PBE+D3(BJ) gives a 2D sheet of ordered In0.5Ga0.5Se in P3m1 (2 ML) a cleavage energy Ecl of 0.31 J/m².
rev-vdW-DF2 gives a 2D sheet of PbSnO2Cl2 in Pc (1-layer slab) a cleavage energy Ecl of 0.16 J/m².
r²SCAN+D3(BJ) gives a 2D sheet of MgSn3O4 in Pmm2 (2 ML) a cleavage energy Ecl of 0.45 J/m².
rev-vdW-DF2 gives a 2D sheet of α-SnSe in Pnma (4 ML) (remark: doubtful) a cleavage energy Ecl of 0.46 J/m².
r²SCAN+rVV10 gives a sheet of Tl2O in R-3m (4 layers) a cleavage energy Ecl of 0.39 J/m².
MACE-MPA-0+D3(BJ) (machine-learned potential) gives a sheet of Ga2SeS in R3m (1 layer) a cleavage energy Ecl of 0.32 J/m².
PBE+D3(BJ) gives a sheet of Nb3Br8 in R-3m (2 layers) a cleavage energy Ecl of 0.34 J/m².
rev-vdW-DF2 predicts that a 2D sheet of ordered MoSe0.5Te1.5 in P21/m (1-layer slab) has a cleavage energy Ecl of 0.34 J/m².
PBE+D3(BJ) predicts that a 2D sheet of In2Te5 in Cmc21 (1-layer slab) has a cleavage energy Ecl of 0.39 J/m².
optB88-vdW predicts that a 2D sheet of MoReS4 in Cm (2 ML) has a cleavage energy Ecl of 0.49 J/m².
PBE+D3(BJ) gives a sheet of SnSSe in C2/m (3 layers) a cleavage energy Ecl of 0.34 J/m².
DFT-LDA gives a 2D sheet of BN in Fmm2 (1-layer slab) a cleavage energy Ecl of 0.17 J/m².
rVV10 gives a 2D sheet of BAs in P63/mmc (1-layer slab) a cleavage energy Ecl of 0.33 J/m².
rev-vdW-DF2 predicts that a 2D sheet of α-GeSe in Pnma (2 ML) has a cleavage energy Ecl of 0.50 J/m².
PBE+D3(BJ) predicts that a 2D sheet of ordered Sb2Se1.5Te1.5 in Pm (1-layer slab) has a cleavage energy Ecl of 0.56 J/m².
rev-vdW-DF2 gives a 2D sheet of ordered Sn0.5Ge0.5Se in Pmc21 (1-layer slab) a cleavage energy Ecl of 0.50 J/m².
PET-OMat-S+D3(BJ) (machine-learned potential) gives a 2D sheet of ordered InSe0.5S0.5 in R3m (2 ML) a cleavage energy Ecl of 0.31 J/m².
PBE+D3(BJ) gives a 2D sheet of FeOCl-type HfNCl (1-layer slab) a cleavage energy Ecl of 0.24 J/m².
PBE+D4 predicts that a sheet of Bi2SbAsSeTe5 in Pm (1 layer) has a cleavage energy Ecl of 0.45 J/m².
PBE+D3(BJ) predicts that a sheet of Bi2Te3 in R-3m (1 layer) has a cleavage energy Ecl of 0.46 J/m².
PBE+D3(BJ) gives a 2D sheet of rhombohedral MoS2 (1-layer slab) a cleavage energy Ecl of 0.53 J/m².
MACE-MPA-0+D3(BJ) (machine-learned potential) predicts that a 2D sheet of ordered In0.75Ga0.25Se in Cm (2 ML) has a cleavage energy Ecl of 0.27 J/m².
rVV10 predicts that a 2D sheet of GePtS2Se2 in P2/m (1-layer slab) has a cleavage energy Ecl of 0.43 J/m².
PBE+D3(BJ) gives a 2D sheet of W3S5Se in Cm (2 ML) a cleavage energy Ecl of 0.58 J/m².